Simulation summary

crystal, symmetry, case, functional, remark, result
"Si(111), with one F on each top Si atom", -, "etch step (*Si)3SiF + H2O(g) + H2O(g) → (*Si)3Si(OH) + HF(g) + H2O(g) (H2O replacing F, with a second H2O as the proton's relay), 1.15 nm² cell", RPBE//r2SCAN+rVV10, r2SCAN+rVV10 missed its lab check on barriers, "reaction barrier with respect to the adsorbed reactant 0.36 eV; transition state energy with respect to the separated reactants 0.54 eV; reverse barrier height referenced to the adsorbed products 0.23 eV; overall energy barrier, desorption included (largest energy rise from any state to any later state) 0.54 eV"
"freestanding HfO2 membrane with (111) faces and 3 cation layers, derived from the monoclinic P21/c polymorph", -, H2O coverage of 4 per 49 Å² on each side, HSE06 on r2SCAN+rVV10 geometries, not checked against measurements; sensitive to the arrangement of H, "absolute electrostatic potential energy difference between the vacuum regions on either side of the slab 0.00 eV; change in ionization potential relative to the bare film (from the bulk VBM, averaged over both surfaces) -1.07 eV"
aluminum arsenide (AlAs), -, "Mg substitutional on Al (Mg_Al), charge state -1, free-carrier scattering neglected, defect concentration 1 × 10²⁰ cm⁻³, T = 300 K, RTA", HSE06 (partly with r2SCAN force constants) + T-matrix and Boltzmann transport, the same calculation in r2SCAN missed its lab check on dopants that give free carriers; the defect's scattering is probably a little low, upper cutoff frequency for 50% of the cumulative phonon thermal conductivity 1.9 THz; MFP below which phonons contribute 50% of the lattice thermal conductivity 350 nm
H2/hydroxylated wz-ZnO(0001) with a bridging OH coverage of 5.6 nm⁻², -, molecularly adsorbed at 0.92 per nm², r2SCAN+rVV10, the slab has an unscreened polarization field, "Q_Bader(adsorbate), net -0.01 e; adsorption-induced vacuum level shift 0.00 eV"
OSG network (SiCOH) of composition Si30C10O55H30 with a third as many CH3 groups as silicon atoms, -, "reaction Si-CH3 + H2 → Si-H + CH4 of one molecule with one Si-CH3 bond, attack at the Si of one SiO3C1 unit, 1.83 Å bond picked for low final-state energy, leaving C attached to 3 H and 1 Si at 110°, 111° and 112° to this bond", r2SCAN+rVV10, this method missed its lab check on reaction energies; the glass is a bond-switching model, "ΔGr (byproduct removed to the gas phase, T = 25 °C, pi = 1 bar for every gas) -0.06 eV; ΔGr (byproduct removed to the gas phase, T = 400 °C, pi = 1 bar for every gas) -0.10 eV; ΔGr (byproduct removed to the gas phase, T = 900 °C, pi = 1 bar for every gas) -0.10 eV"
aqueous oxidation of the Si-Si bond of SiH2-SiH2 in the ring SiH2(SiH2)3 (a cluster model of amorphous silicon) by HO2⁻, -, "1 M etchant, +3 explicit H2O, multi-step oxidation", ωB97M-V/SMD//B3LYP-D4, this method missed its lab check, "complexation free energy at 25 °C (reactant complex minus separated reactants) 17.1 kJ/mol; ΔG of TS1 for Si-O bond formation at 25 °C with respect to the separate reactants 23.0 kJ/mol; free energy ΔG of the first reaction intermediate (scissile bond intact) relative to the separate reactants at 25 °C 2.3 kJ/mol; ΔG‡ of TS2 (Si–Si scission, 25 °C) measured from the separated reactants 8.4 kJ/mol; Gibbs free energy of the second intermediate (bond cleaved, nothing in its place) relative to the separated reactants at 25 °C -13.3 kJ/mol; Gibbs energy of the third transition state relative to the separated reactants (Si-O forms and O-O breaks, 25 °C) 26.0 kJ/mol"
NbZrP, Pnma, "crystal structure from r2SCAN, cell edges b, a, c in order of increasing length", PBEsol, -, Fermi velocity averaged over the Fermi surface 3.96 ×10⁵ m/s
bare (111)-oriented rhodium surface, -, "Si atom (in C6H14NSi; bonded to N, and to 3 Rh of the surface) of reacted SiH3(NiPr2) (split into C6H14NSi (on Rh) and 3 × H (on Rh)), areal coverage of 1.01 per square nanometer", r2SCAN on r2SCAN+rVV10 geometries, other products may be lower, net Bader charge of the silicon atom in the ground state 1.86 e; Bader charge of Si with the core hole (hole charge included) 0.92 e; Bader electrons gained by the adsorbate upon core-hole creation (overestimates the charge transfer) 1.76